Computed values

| formula | case | functional | remark | result |
|---|---|---|---|---|
| P_Si substitutional impurity at the TiN(001)∥Si(001) interface | 1.35×10¹⁴ per cm² | r2SCAN | the reference site may not be converged; an idealized interface; this method failed its lab check | segregation energy (from the interior of Si) -1.46 eV |
| TaPt$_{2}$/GaN (0001) Schottky contact | - | r2SCAN | - | interface energy 1.72 J/m² |
| Pnna GeAsSe(001) on R-3c TeO3(01-12) | - | r²SCAN+rVV10 with HSE06 band edges | - | valence offset (film less substrate) 2.04 eV; conduction offset (film less substrate) 1.17 eV |
| Pr$_{0.7}$La$_{0.3}$O$_{0.91}$N$_{0.39}$/GaN interface | - | r²SCAN with hybrid band edges | a learned potential made the glass; this method failed a lab check: barrier for electrons; 4f levels left out | electron barrier 0.372 eV |
| monolayer h-BN on Au(110) | - | r²SCAN+rVV10 with HSE06 band edges | - | electron barrier 3.089 eV; hole barrier 2.532 eV |
| I41md NbP(103) on Fd-3m C(100) | - | r²SCAN+rVV10 with HSE06 band edges | this method failed a lab check: a barrier's change between two metals on one substrate | electron barrier 4.30 eV; hole barrier 1.01 eV |
| MgS/Ge on Ge(110) | - | HSE06 + spin-orbit coupling | this method failed a lab check: barrier for electrons | electron barrier from the first layer into the second -0.502 eV |
| Ti$_{4}$P$_{3}$/SiGe (001) Schottky contact | - | r2SCAN | - | interface energy 1.19 J/m² |
| junction between AlP$_{0.75}$As$_{0.25}$ and GaP, pseudomorphic on GaP(001) | - | HSE06 + spin-orbit coupling | - | electron barrier from the first layer into the second 0.612 eV; hole barrier from the first layer into the second -0.369 eV; theoretical first layer's gap 1.975 eV; theoretical second layer's gap 2.218 eV |
| K(110) on SrO(110) (rock salt structure) | - | r²SCAN+rVV10 | this method failed a lab check: a work of adhesion's change between two substrates | work of separation 0.75 J/m²; work of adhesion (at most twice the metal's surface energy) 0.26 J/m²; contact angle 0 degrees |
| Pm-3m ZrRh$_{3}$ (110) contact to Fddd Sc$_{2}$Se$_{3}$ (001) | - | r²SCAN+rVV10 with HSE06 band edges | this method failed a lab check: a barrier's change between two metals on one substrate | electron barrier 0.31 eV; hole barrier 0.94 eV |
| ML MoS$_{2}$ contacted by TiN (100) | - | r²SCAN+rVV10 | - | unrelaxed work of separation 0.733 J/m²; spacing 2.912 Å; work function of the contact 2.896 eV; change of vacuum level on adding the sheet 1.451 eV |
| YCu$_{5}$/GaN (0001) Schottky contact | - | r2SCAN | - | interface energy 1.04 J/m² |
| interface between Cd (0001) and HfO$_{2}$ (110) (polar orthorhombic hafnia type) | - | r²SCAN+rVV10 | this method failed a lab check: a work of adhesion's change between two substrates | work of separation 0.84 J/m²; work of adhesion (at most twice the metal's surface energy) 0.84 J/m²; contact angle 34 degrees |
| ML WSSe (S side down) contacted by Al (100) | - | r²SCAN+rVV10 | - | unrelaxed work of separation 0.389 J/m²; spacing 3.131 Å; work function of the contact 4.404 eV; change of vacuum level on adding the sheet -0.552 eV |
| P-6m2 NbN (10-10) contact to Pbcm PbO (100) | - | r²SCAN+rVV10 with HSE06 band edges | this method failed a lab check: a barrier's change between two metals on one substrate | electron barrier 2.29 eV; hole barrier 0.61 eV |
| Fm-3m VH$_{2}$ (110) contact to Pa-3 MgTe$_{2}$ (110) | - | r²SCAN+rVV10 with HSE06 band edges | this method failed a lab check: a barrier's change between two metals on one substrate | electron barrier 0.65 eV; hole barrier 1.09 eV |
| HfO$_{2}$–crystalline NbW interface, with 4.5 interfacial O atoms per nm² | - | r2SCAN | a learned potential made the glass | work function of the parted electrode 5.056 eV; unrelaxed work of separation 2.859 J/m² |
| P6/mmm LaCu2(10-10) on F-43m ScNiBi(110) | - | r²SCAN+rVV10 with HSE06 band edges | this method failed a lab check: a barrier's change between two metals on one substrate | electron barrier 0.24 eV; hole barrier -0.03 eV |
| Fm-3m Al (110)/Pnma LaScO$_{3}$ (100) interface | - | r²SCAN+rVV10 | this method failed a lab check: work of separation | work of separation 1.76 J/m² |
| I4/mmm Ba$_{4}$Sb$_{2}$O (001) covered by I4/mmm SrO$_{2}$ (001) | - | r²SCAN+rVV10 with HSE06 band edges | - | valence offset (film less substrate) -2.79 eV; conduction offset (film less substrate) 0.96 eV |
| β-Al1.25Ga0.75O3/β-Al0.75In0.25GaO3 on β-Al1.25Ga0.75O3(010) | - | a dielectric-dependent hybrid + spin-orbit coupling | this method failed a lab check: barrier for holes | hole barrier from the first layer into the second -0.162 eV |
| Cmcm HfGe$_{2}$ (021) contact to Ibam SiS$_{2}$ (110) | - | r²SCAN+rVV10 with HSE06 band edges | this method failed a lab check: a barrier's change between two metals on one substrate | electron barrier 1.32 eV; hole barrier 2.56 eV |
| NbS on AlN(000-1) | - | r²SCAN with HSE06 band edges | this method failed its lab check | electron barrier 2.95 eV; hole barrier 2.66 eV |